crystal & space group & functional & shear modulus G [GPa] & modulus of elasticity in tension [GPa] & ν & density ρ [g cm⁻³] & bulk modulus B [GPa] & universal anisotropy \\
\hline
Hf2MnZn6 & P-3m1 & DFT (r2SCAN) & 44.8 & 118 & 0.32 & 9.46 & 111 & 1.0 \\
AsCdInS & No. 160 & r2SCAN+rVV10 & 22.8 & 60.7 & 0.33 & 5.20 & 60.7 & 0.98 \\
Ag$_{2}$GeHgS$_{3}$Te & No. 8 & r2SCAN+rVV10 & 14.8 & 40.4 & 0.36 & 6.06 & 48.4 & 1.1 \\
InMgSn$_{3}$ & No. 40 & DFT (r2SCAN) & 11.5 & 31.4 & 0.37 & 5.69 & 38.5 & 1.4 \\
Al$_{2}$MnZn & No. 119 & DFT (r2SCAN) & 76.2 & 181 & 0.19 & 5.16 & 96.8 & 0.34 \\
B$_{2}$CsO$_{6}$Ta & No. 31 & DFT (r2SCAN) & 30.0 & 81.0 & 0.35 & 4.90 & 89.1 & 8.4 \\
AuGe$_{2}$LaPd & No. 119 & DFT (r2SCAN) & 42.7 & 113 & 0.33 & 9.69 & 107 & 0.36 \\
As$_{2}$CoHfY & No. 186 & DFT (r2SCAN) & 73.7 & 184 & 0.25 & 8.45 & 120 & 0.10 \\
CuIr2O6 & P42/mnm & DFT (r2SCAN) & 83.0 & 223 & 0.35 & 9.70 & 238 & 3.4 \\
CaCoLaO$_{4}$ & No. 107 & r2SCAN+U & 96.2 & 243 & 0.26 & 5.91 & 171 & 0.20 \\
S$_{2}$SeSn$_{3}$ & No. 164 & r2SCAN+rVV10 & 33.4 & 84.2 & 0.26 & 5.53 & 58.9 & 2.0 \\
Ag$_{3}$F$_{8}$Ta & No. 15 & DFT (r2SCAN) & 6.1 & 17.8 & 0.45 & 6.64 & 47.0 & 10 \\
GaInPd & No. 62 & DFT (r2SCAN) & 28.9 & 79.2 & 0.37 & 9.03 & 103 & 2.0 \\
C$_{5}$Fe$_{2}$U$_{3}$ & No. 139 & DFT (r2SCAN) & 68.9 & 183 & 0.33 & 11.8 & 175 & 3.7 \\
Ba2Cu6GaSi & R-3m & DFT (r2SCAN) & 25.6 & 68.7 & 0.34 & 6.46 & 71.5 & 0.96 \\
IrSn$_{3}$V$_{12}$ & No. 47 & DFT (r2SCAN) & 73.4 & 187 & 0.28 & 8.12 & 140 & 0.42 \\